Calculated properties

- MnB2TiO6 in R-3, neutral Ti-on-Mn antisite, 40-atom cell: r2SCAN average outward relaxation of the first-neighbor shell around the defect -0.094 angstrom, largest host-atom relaxation distance 0.101 angstrom
- TaNi14Zn in #123, Ta_Ni^{0} (site 2 of 5), simulation box of 32 atoms: PBEsol average outward relaxation of the first-neighbor shell around the defect 0.040 angstrom, largest host-atom relaxation distance 0.044 angstrom
- MgCdZn2Se4 in #25, Zn_Cd^{0}, simulation box of 32 atoms: HSE06 average outward relaxation of the first-neighbor shell around the defect -0.145 angstrom, largest host-atom relaxation distance 0.159 angstrom
- ZrFe4Al8 in I4/mmm, neutral Zr-on-Fe antisite, 26-atom cell: PBEsol average outward relaxation of the first-neighbor shell around the defect 0.117 angstrom, largest host-atom relaxation distance 0.160 angstrom
- MgLa2Ni4Ge3 in #115, Vac_Ge^{0} (4-fold site), simulation box of 30 atoms: r2SCAN average outward relaxation of the first-neighbor shell around the defect 0.285 angstrom, largest host-atom relaxation distance 0.290 angstrom
- InCrFBr2 in #123, Vac_In^{0}, simulation box of 30 atoms: r2SCAN average outward relaxation of the first-neighbor shell around the defect -0.010 angstrom, largest host-atom relaxation distance 0.208 angstrom
- AuI in #12, Vac_Au^{0} (site 1 of 2), simulation box of 32 atoms: rVV10 average outward relaxation of the first-neighbor shell around the defect -0.194 angstrom, largest host-atom relaxation distance 0.302 angstrom
- TiTa5Pt2 in #115, Ta_Ti^{0}, simulation box of 32 atoms: r2SCAN average outward relaxation of the first-neighbor shell around the defect 0.009 angstrom, largest host-atom relaxation distance 0.028 angstrom
- CaNi3O4 in Pm-3n, neutral Ca vacancy, 32-atom cell: r2SCAN average outward relaxation of the first-neighbor shell around the defect 0.015 angstrom, largest host-atom relaxation distance 0.065 angstrom
- K3Cu2O4 in #63, Vac_K^{0} (6-fold site), simulation box of 36 atoms: r2SCAN average outward relaxation of the first-neighbor shell around the defect 0.134 angstrom, largest host-atom relaxation distance 0.241 angstrom
- MnTiF6 in #148, Vac_Ti^{0}, simulation box of 32 atoms: r2SCAN average outward relaxation of the first-neighbor shell around the defect 0.375 angstrom, largest host-atom relaxation distance 0.383 angstrom
- SrPd3CuB in P6/mmm, neutral Cu vacancy, 36-atom cell: r2SCAN average outward relaxation of the first-neighbor shell around the defect 0.010 angstrom, largest host-atom relaxation distance 0.149 angstrom
- ordered PbSe0.25Te0.75 in #6, Se_Te^{0} (site 2 of 3), simulation box of 32 atoms: HSE06 average outward relaxation of the first-neighbor shell around the defect -0.086 angstrom, largest host-atom relaxation distance 0.147 angstrom
- CaI2 in #166, Vac_I^{0}, simulation box of 36 atoms: r2SCAN+D3(BJ) average outward relaxation of the first-neighbor shell around the defect -0.093 angstrom, largest host-atom relaxation distance 0.124 angstrom
- In3GaSe3S in #160, S_Se^{0} (site 3 of 3), simulation box of 32 atoms: r2SCAN+D3(BJ) average outward relaxation of the first-neighbor shell around the defect -0.029 angstrom, largest host-atom relaxation distance 0.031 angstrom
- TiCr2Mn in #216, Cr_Ti^{0}, simulation box of 32 atoms: PBEsol average outward relaxation of the first-neighbor shell around the defect -0.048 angstrom, largest host-atom relaxation distance 0.060 angstrom
- Ag3Ni3TeO8 in #12, Vac_O^{0} (next to 2 Ni and 1 Te), simulation box of 30 atoms: r2SCAN average outward relaxation of the first-neighbor shell around the defect 0.013 angstrom, largest host-atom relaxation distance 0.229 angstrom
- YPdGa2Al4 in #123, Al_Y^{0}, simulation box of 32 atoms: r2SCAN average outward relaxation of the first-neighbor shell around the defect -0.021 angstrom, largest host-atom relaxation distance 0.050 angstrom
- In2GaBP4 in Pm, neutral P vacancy (site 1 of 4), 32-atom cell: r2SCAN average outward relaxation of the first-neighbor shell around the defect -0.357 angstrom, largest host-atom relaxation distance 0.570 angstrom
- Cd5HgSe3Te3 in #156, Vac_Te^{0} (site 3 of 3), simulation box of 36 atoms: HSE06 average outward relaxation of the first-neighbor shell around the defect -0.545 angstrom, largest host-atom relaxation distance 0.930 angstrom
- Pd5AuAl6 in #10, Vac_Al^{0} (next to 6 Al, 2 Au and 6 Pd), simulation box of 24 atoms: r2SCAN average outward relaxation of the first-neighbor shell around the defect -0.014 angstrom, largest host-atom relaxation distance 0.099 angstrom
- SrMg2ScAu4 in #166, Au_Mg^{0}, simulation box of 32 atoms: PBEsol average outward relaxation of the first-neighbor shell around the defect 0.098 angstrom, largest host-atom relaxation distance 0.382 angstrom
- MnIrCoAl in F-43m, neutral Al vacancy, 32-atom cell: PBEsol average outward relaxation of the first-neighbor shell around the defect -0.080 angstrom, largest host-atom relaxation distance 0.086 angstrom
- AgCN4H4 in #2, Vac_H^{0} (site 4 of 4), simulation box of 40 atoms: r2SCAN+D3(BJ) average outward relaxation of the first-neighbor shell around the defect 0.117 angstrom, largest host-atom relaxation distance 0.278 angstrom
- MnRh2TeO8 in #10, Vac_Rh^{0}, simulation box of 24 atoms: r2SCAN (remark: doubtful) average outward relaxation of the first-neighbor shell around the defect 0.042 angstrom, largest host-atom relaxation distance 0.117 angstrom
- Li2CaGe in #225, Vac_Li^{0}, simulation box of 64 atoms: r2SCAN average outward relaxation of the first-neighbor shell around the defect -0.171 angstrom, largest host-atom relaxation distance 0.453 angstrom
- Ag6Al5 in #8, Vac_Al^{0} (next to 8 Ag and 4 Al), simulation box of 33 atoms: r2SCAN average outward relaxation of the first-neighbor shell around the defect -0.005 angstrom, largest host-atom relaxation distance 0.065 angstrom
- Ge9C in #8, Vac_Ge^{0} (site 4 of 5), simulation box of 30 atoms: r2SCAN average outward relaxation of the first-neighbor shell around the defect -0.370 angstrom, largest host-atom relaxation distance 0.451 angstrom
- RuIr3O8 in #71, Vac_O^{0} (site 1 of 3), simulation box of 24 atoms: r2SCAN average outward relaxation of the first-neighbor shell around the defect -0.108 angstrom, largest host-atom relaxation distance 0.190 angstrom
- Ru2NiAl2 in #107, Al_Ru^{0} (next to 8 Al, 1 Ni and 5 Ru), simulation box of 25 atoms: r2SCAN average outward relaxation of the first-neighbor shell around the defect 0.034 angstrom, largest host-atom relaxation distance 0.166 angstrom
- ordered Ba0.75Ca0.25 in #12, Vac_Ba^{0} (site 1 of 3), simulation box of 32 atoms: PBEsol average outward relaxation of the first-neighbor shell around the defect -0.072 angstrom, largest host-atom relaxation distance 0.251 angstrom
- Sr3Pt7Au2 in C2/m, neutral Pt-on-Au antisite, 36-atom cell: r2SCAN average outward relaxation of the first-neighbor shell around the defect -0.035 angstrom, largest host-atom relaxation distance 0.069 angstrom